Calculated properties

LiTaSe2 (P-6m2) by SCAN (remark: doubtful: it includes the strain energy of another functional's geometry) → ΔHf -1.00 eV atom⁻¹
OF2 (No. 141) by evGW0@r2SCAN → calculated band gap 10.42 eV
Cd4SnSe2Te3 (R3m) by r2SCAN meta-GGA (remark: without LO-TO splitting) → ω_max(Γ) 154 cm-1
Mn2FePb (P4/mmm) by HSE06 hybrid DFT → electronic density of states near the Fermi level (within about 0.4 eV) 0.279 states/eV per atom, electron spin polarization in an energy window around EF -4.37 %, largest on-site spin moment 4.392 μ_B
Cd3ZnS3Te (No. 156), -1.5% (0001) biaxial strain by PBE0 → calculated minimum direct band gap 1.191 eV
Pt2InSn (No. 123) by HSE06 hybrid DFT (remark: without LO-TO splitting) → ω_max(Γ) 156 cm-1
HfZrCu2 (P4mm), on the lattice of HfZrAg2 by r2SCAN meta-GGA → mean distance to the closest neighbouring atom 2.837 Å, mean Cu-site bond distance (CN = 14) 3.083 Å
MgTlSbCl6 (No. 149) by rVV10+SOC (remark: doubtful: it relaxed to a cell whose proportions differ from the given one's by over 8%) → Debye temperature from elastic wave velocities 146.9 K
BaSrCuAs2 (No. 36) by DFT (PBEsol) → Debye temperature from elastic wave velocities 224.6 K
FrCsTiCl6 (F-43m) by optB86b-vdW → mean atomic volume 29.7 Å^3/atom
Cu2AlBSe4 (No. 82), ε_[001] = +1.5%, uniaxial by DFT (PBEsol) → mean atomic volume 18.9 Å^3/atom
TaHfWMo (P4mm), on the lattice of TaNbWMo by DFT (PBEsol) → electronic density of states near the Fermi level (within about 0.2 eV) 1.080 states/eV per atom, average vF 5.239 10⁵ m/s, directionally averaged bare plasma frequency 8.006 eV, ħω_p,ab 7.988 eV, free-carrier plasma energy in the c direction 8.042 eV, orientationally averaged ρλ figure of merit 5.064 10⁻¹⁶ Ω m²
Pb2GeSn (P3m1), -1.6% biaxial strain in the (0001) plane by r2SCAN meta-GGA → electronic density of states near the Fermi level (within about 0.2 eV) 0.149 states/eV per atom, mean in-plane normal stress in the tension-positive convention -1.331 GPa
Nb3CuAu2Zn6 (No. 65), ε_[010] = -1.2%, uniaxial by r2SCAN meta-GGA → lowest optical-branch frequency at the BZ center (negative for an imaginary mode) 48.38 cm-1
Ti4MoCo3 (No. 123) by HSE12 → calculated band gap 0.00 eV
K2Cu2SeTe (No. 187) by DFT (PBEsol) → calculated band gap 0.00 eV
ZnBiI (No. 63), uniaxial strain ∥ [001]: +1.6%, transverse dimensions constant by HSE06+D3(BJ) → calculated band gap 0.42 eV
B2AsP (Cm) by DD-r2SCANH → calculated band gap 1.81 eV
ScAgZn2 (No. 225) by r2SCAN meta-GGA → mean atomic volume 16.4 Å^3/atom
Ba4As (No. 221) by HSE06 hybrid DFT → calculated band gap 0.00 eV
TiCrSe2 (P-31m) by PET-OMat-S (machine-learned potential) (remark: doubtful: it relaxed to a cell whose proportions differ from the given one's by over 8%; without LO-TO splitting) → ω_max(Γ) 235 cm-1
Al5PAsSb3 (No. 44) by DFT (PBEsol) → lowest optical-branch frequency at the BZ center (negative for an imaginary mode) 52.04 cm-1
Mg2HgZn3Te6 (P3m1) by HSE06 hybrid DFT → calculated minimum direct band gap 1.413 eV
Ag2HgSiSe4 (No. 121) by HSE06 hybrid DFT → calculated minimum direct band gap 0.997 eV
MgCN2 (R-3m), +3% uniaxial strain along [0001] by PET-MAD-S 1.6 (machine-learned potential) → mean atomic volume 11.0 Å^3/atom
Co2Ni2GeSi (No. 99), lattice parameters set to Pd2Ni2GeSi values by LAK → net magnetic moment μ 0.32 μB/atom
Ag2IrCuAl2 (No. 22) by DFT (PBEsol) → ΔHf -0.14 eV atom⁻¹
TaVMn (No. 74) by DFT-LDA (remark: doubtful: it includes the strain energy of another functional's geometry) → ΔHf -0.22 eV atom⁻¹
RuIrNiAl3 (No. 99) by r2SCAN meta-GGA → mean atomic volume 12.8 Å^3/atom
Hf2ScN (No. 194), ε_[11-20] = +2.4%, uniaxial by r2SCAN meta-GGA (remark: doubtful) → smallest first-neighbour distance of scandium 3.224 Å
Cd2PbS2Te (Imm2) by r2SCAN meta-GGA → ΔHf -0.62 eV atom⁻¹
SrYLiSe3 (No. 63) by PET-MAD-S 1.6 (machine-learned potential) → mean atomic volume 25.2 Å^3/atom